DFT results

HISS+SOC gives a (110) film of LuCd (about 13 Å thick, with Pd for the outermost Cd) (remark: doubtful) a workfunction of 3.43 eV.